{"formula": "splitting off of C from adsorbed CCN, leaving adsorbed CN, on Si-terminated tetragonal MoSi₂(112)", "xc": "RPBE//rev-vdW-DF2", "remark": "not checked against measurements; the surface itself rearranges", "surface reaction energy ΔE, each adsorbate in its own cell [eV]": 0.81}
{"formula": "the reaction Al(N(CH3)2)Cl2* → AlCl2* + N(CH3)2* on Al/Ni-terminated NiAl(110)", "xc": "RPBE//rev-vdW-DF2", "remark": "this method puts whole depositions too far uphill", "surface reaction energy ΔE, each adsorbate in its own cell [eV]": 0.75}
{"formula": "SiH₄* → SiH₃* + H* on the Si-terminated Mo₃Si(110) surface", "xc": "rev-vdW-DF2", "remark": "not checked against measurements", "surface reaction energy ΔE, each adsorbate in its own cell [eV]": 0.13}
{"formula": "amorphous SiO₂ slab terminated with OH at an areal density of 4.1 nm⁻²", "case": "etch step (*O)3SiF + H2O(g) + H2O(g) → (*O)2SiF(OH) + *OH + H2O(g) (H2O breaking the Si-O back bond, with a second H2O as the proton's relay), cleavage of the 1.61 Å bond of the Si initially coordinated by F at 1.58 Å and O at 1.60, 1.61 and 1.63 Å, cell area 1.45 nm²", "xc": "r2SCAN+rVV10", "remark": "not checked against measurements; one patch of a glass that a learned potential made; one site of one small amorphous model; other bonds change too; the reference surface relaxed to a lower form; the surface is metastable, as it has a lower form", "relative energy of the separated products (separated reactants = 0) [eV]": -1.34, "reaction energy ΔEr (free reactants to adsorbed products, desorption excluded) [eV]": -1.90, "E_des of the gaseous product [eV]": 0.56}